Calculated properties

At the HSE level, MoSi₂ (P6₂22) (in the CrSi₂ lattice) shows a computed smallest direct gap of 1.273 eV. At the GAM level, Mg₃Zn₃S₂Te₃Se (Cm) (uniaxial [010] strain of +2%, laterally clamped) shows a computed smallest direct gap of 1.438 eV. According to r²SCAN, Tl₂BiOF₅ (I4mm) has a computed smallest direct gap of 2.253 eV. According to HSE12+SOC, LuTaS₄ (C2/c) (uniaxial [001] strain of +1.5%, laterally clamped) has a computed smallest direct gap of 1.751 eV, an energy relative to the unstrained cell of 2.483 meV/atom and a uniaxial stress, positive in tension of 2.502 GPa. At the PBEsol+D3(BJ) level, SiS (Cmc2₁) (biaxially strained by +3% in the (010) plane, cell otherwise fixed) shows a computed smallest direct gap of 0.649 eV. At the r2SCANh level, LaCuSnS₃ (P2₁/m) (ε_biax = -2% in the (001) plane) shows a computed smallest direct gap of 2.252 eV. According to HSE, Nb2FePtSn2 (I-42d) (+1.5% biaxial strain in the (100) plane) has a computed smallest direct gap of 1.283 eV, an energy relative to the unstrained cell of 7.942 meV/atom and a mean in-plane stress, positive in tension of 4.490 GPa. According to vdW-DF3-opt1, CsRbY₂Se₄ (P6̄m2) has a computed smallest direct gap of 2.493 eV. According to HISS+SOC, SnCdSe₂ (P6₃mc) (in the SnZnSe₂ lattice) has a computed smallest direct gap of 1.976 eV. According to HISS, Zn₅S₄Se (R3m) has a computed smallest direct gap of 3.223 eV. At the HSE level, InAl₃SbAs₃ (P3m1) (ε_biax = +3% in the (101̄0) plane) shows a computed smallest direct gap of 0.707 eV, an energy relative to the unstrained cell of 18.73 meV/atom and a mean in-plane stress, positive in tension of 3.746 GPa. At the HSE level, CaRuCdH₆ (Cm) shows a computed smallest direct gap of 3.918 eV. According to DFT-LDA, CsInS₂ (R3̄m) has a computed smallest direct gap of 1.698 eV. According to HSE, Cd₂MgSeTe₂ (Imm2) has a computed smallest direct gap of 1.833 eV. According to r²SCAN, BSi₂As (I4̄2d) (ε_biax = +1.5% in the (001) plane) has a computed smallest direct gap of 0.245 eV. At the DD-RSH-CAM level, SrMg2TeO6 (R-3) (at 10 GPa) shows a computed smallest direct gap of 7.982 eV. At the GGA-PBEsol level, SrZnAs (C2/m) shows a computed smallest direct gap of 0.830 eV. According to DSH, K₂TlAsBr₆ (R3) has a computed smallest direct gap of 3.018 eV. According to HSE, Mg₅ZnO₆ (P6̄m2) has a computed smallest direct gap of 4.623 eV. At the GGA-PBEsol level, BaSr2Al4O9 (R-3m) shows a computed smallest direct gap of 3.598 eV. At the v2-sregTM level, Ba₂Bi₂O₂S₃ (C2/m) (ε_biax = -2.25% in the (100) plane) shows a computed smallest direct gap of 1.983 eV. According to HSE, FrRbAg₂Te₂ (P3̄m1) (pressure: 3 GPa) has a computed smallest direct gap of 1.455 eV. According to rVV10, YAt₃ (Cmcm) has a computed smallest direct gap of 1.362 eV. According to HSE, MgBiO₃ (R3̄) (biaxially strained by +2% in the (101̄0) plane, cell otherwise fixed) has a computed smallest direct gap of 2.128 eV, an energy relative to the unstrained cell of 10.24 meV/atom and a mean in-plane stress, positive in tension of 5.873 GPa.